{"compound": "Ge-Ge bond cleavage by HF in the germanium cluster model Ge(GeH3)F2-GeH3 in water", "system": "3 extra explicit H2O, [etchant] = 1 M, direct route, no adduct", "method": "r2SCAN-D4/SMD//B3LYP-D4", "remark": "this method missed its lab check", "G(reactant complex) − G(separated reactants) at 25 °C [kJ mol⁻¹]": 25.2, "ΔG(separated reactants → intermediate) at 25 °C, with the bond cleaved and a new substituent on the central atom [kJ mol⁻¹]": 132.3, "ΔG(separated reactants → TS2) at 25 °C with 2 H transfers in TS2 [kJ mol⁻¹]": 136.8, "free energy of the product complex with respect to the isolated reactants at 25 °C [kJ mol⁻¹]": 13.6}
{"compound": "F⁻-induced Si–O scission of Si(NH2)(OH)2-OSiH3 (SiON cluster model) in water", "system": "associative pathway, 3 additional explicit waters, etchant concentration 1 mol/L", "method": "DLPNO-CCSD(T)/CBS//B3LYP-D4 plus ωB97M-V/SMD solvation", "remark": "this method missed its lab check", "G(reactant complex) − G(separated reactants) at 25 °C [kJ mol⁻¹]": 21.4, "G(TS1) − G(separated reactants) for Si–F formation at 25 °C [kJ mol⁻¹]": 40.3, "Gibbs free energy of the intermediate (adduct) relative to the separated reactants at 25 °C [kJ mol⁻¹]": 26.5, "G_rel(TS2) at 25 °C (Si–O bond rupture, isolated reactants = 0) [kJ mol⁻¹]": 64.1, "free energy of the product complex with respect to the isolated reactants at 25 °C [kJ mol⁻¹]": 11.0}
{"compound": "Ge-Si bond-breaking step in wet etching of SiGe (modeled by the GeHF2-SiH3 cluster) by liquid water", "system": "+3 explicit H2O, pure H2O, associative", "method": "LC-ωPBE-D3(BJ)/SMD//B3LYP-D4", "remark": "this method missed its lab check", "G(reactant complex) − G(separated reactants) at 25 °C [kJ mol⁻¹]": 17.4, "G_rel of the Ge–O bond-forming, H-transfer transition state TS1 (25 °C, zero at separated reactants) [kJ mol⁻¹]": 66.8, "Gibbs free energy of the intermediate (adduct) relative to the separated reactants at 25 °C [kJ mol⁻¹]": 30.7, "Gibbs free energy ΔG at 25 °C of the second transition state, in which the Ge–Si bond breaks and H is transferred, referenced to infinitely separated reactants [kJ mol⁻¹]": 172.8, "free energy of the product complex with respect to the isolated reactants at 25 °C [kJ mol⁻¹]": 1.2}
{"compound": "the aqueous cleavage of the Si-N bond of Si(OH)3-NH2 (a cluster model of silicon nitride) by water", "system": "1 further explicit water, in pure water, associative path", "method": "LC-ωPBE-D3(BJ)/SMD//B3LYP-D4", "remark": "this method missed its lab check", "G(reactant complex) − G(separated reactants) at 25 °C [kJ mol⁻¹]": 14.5, "Gibbs activation energy ΔG‡ of TS1 measured from the separate reactants (2 H transfers with formation of the Si-O bond, 25 °C) [kJ mol⁻¹]": 64.4, "Gibbs free energy of the intermediate (adduct) relative to the separated reactants at 25 °C [kJ mol⁻¹]": -6.8, "G_rel(TS2) at 25 °C (Si–N bond rupture, isolated reactants = 0) [kJ mol⁻¹]": 6.0, "free energy of the product complex with respect to the isolated reactants at 25 °C [kJ mol⁻¹]": -32.7}